SiO2 (space group I-42d, no. 122), (310) face
functional: r²SCAN
IP: 7.63 eV
lab value: SiO2 (amorphous): ionisation energy 9.4 eV

rhombohedral GaF3, (01-12) face
functional: r²SCAN
IP: 10.11 eV

YAgOTe (space group P4/nmm, no. 129), (102) face
functional: r²SCAN
IP: 4.00 eV

Mn5SiO12 (space group Cmmm, no. 65), (100) face
functional: r2SCAN+U
IP: 7.69 eV

ordered Sn0.125Ge0.875P2 (space group P2/m, no. 10), (100) face
functional: r²SCAN
IP: 5.64 eV

Na2NiAlO4 (space group Imma), (110) surface
functional: r²SCAN
IP: 4.29 eV

Mn2MoF7 (space group C2, no. 5), (100) face
functional: r2SCAN+U
IP: 6.86 eV

LiOH (space group P4/nmm, no. 129), (001) face
functional: r²SCAN
IP: 5.26 eV

LiAlH4 (space group P2/c, no. 13), (010) face
functional: r²SCAN
IP: 6.20 eV

CdPo (space group P63mc), (10-10) surface
functional: r²SCAN
IP: 5.11 eV

RaAu2S2 (space group I41/amd, no. 141), (103) face
functional: r²SCAN
IP: 4.71 eV

AlAsO4 (space group P3121, no. 152), (01-12) face
functional: r2SCAN+rVV10
IP: 8.17 eV

Sr2DyOsO6 (space group C2/m, no. 12), (11-1) face
functional: r²SCAN
remark: 4f levels left out
IP: 2.91 eV

CaSiO3 (space group R-3, no. 148), (10-10) face
functional: r²SCAN
IP: 5.77 eV

Cu2MgSiTe4 (space group I-42m), (001) surface
functional: r²SCAN
IP: 4.85 eV

Ag2MgSnS4 (space group P-42m), (001) surface
functional: r²SCAN
IP: 5.52 eV

NaInSnO4 (space group Pmc21, no. 26), (010) face
functional: r²SCAN
IP: 6.76 eV

ordered Mg0.25Zn0.75Se (space group I-42m, no. 121), (102) face
functional: r²SCAN
IP: 6.11 eV

Mg2CoO4 (space group P4122, no. 91), (001) face
functional: r²SCAN
IP: 5.37 eV

β-TeO2 (space group Pbca), (001) surface
functional: r2SCAN+rVV10
IP: 6.08 eV

MgB2C2 (space group Pnnm, no. 58), (100) face
functional: r2SCAN+rVV10
IP: 2.66 eV

K5AgS2 (space group I4/mcm, no. 140), (001) face
functional: r²SCAN
IP: 3.84 eV

AgCu2AsS4 (space group Pmn21), (010) surface
functional: r²SCAN
IP: 5.42 eV

CuNiO2 (space group C2/m), (10-1) surface
functional: r2SCAN+U
IP: 5.20 eV